{"formula": "outward diffusion of O at the Ru(10-11) surface", "case": "1.5 O atoms/nm², from its most stable site up to 2.15 Å deep to that on the surface", "xc": "BEEF-vdW on rescaled rev-vdW-DF2 geometries", "remark": "the same calculation in rev-vdW-DF2 missed its lab check", "overall ΔE‡ (no ZPE correction) [eV]": 0.02}
{"formula": "clean titanium (0001) surface", "case": "ordered monolayer of the amine C8H19N (R-NH2 → RNH2*, R = octyl)", "xc": "optB88-vdW on rev-vdW-DF2 geometries", "remark": "not checked against measurements; r2SCAN+rVV10's magnetism here may be an artefact; a small difference, which magnifies errors; at one density or more, without spin, though the layer may be magnetic", "ΔE_rxn per additional molecule for a coverage change from 3.85 to 4.49 nm⁻² (exothermic if negative) [eV]": -1.7, "ΔE_rxn per additional molecule for a coverage change from 4.49 to 5.39 nm⁻² (exothermic if negative) [eV]": -1.1}
{"formula": "reaction Rh(CH2CHCHCH2)(Cp)* → Rh(CH2CHCCH2)(Cp)* + H* on Rh(211) precovered with 7.9 O per nm²", "case": "surface cell area 1.78 nm²", "xc": "harmonic transition-state theory on rev-vdW-DF2", "remark": "this method missed its lab check on clean surfaces' barriers; the surface itself rearranges; the layer rearranges into a higher form than its reference, and a lower one may exist; may be too fast, as any rise to the separated fragments isn't counted", "log10 k_f(200 °C) in s⁻¹": 3.7, "log10 k_f(300 °C) in s⁻¹": 5.5, "log10 k_f(400 °C) in s⁻¹": 6.8, "log10 of the reactive uptake coefficient at 300 °C, excluding site blocking by the layer": 0.0}
{"formula": "monoclinic HfO2", "sg": "P21/c", "case": "Bi on the Hf site (Bi_Hf), charge 0, spin 1/2, about C1 symmetry, nucleus: O with 3 Hf at 2.15 to 2.23 Å and 1 Bi at 2.29 Å, 2.29 Å from the atom with the most spin", "xc": "r2SCAN on HSE06 geometries", "remark": "this charge is never the stable one; in a test radical the isotropic part was over 25% off the all-electron value", "¹⁷O Fermi contact term [MHz]": -27.6, "¹⁷O anisotropic hfi parameter (A∥ − a)/2 [MHz]": -14.3}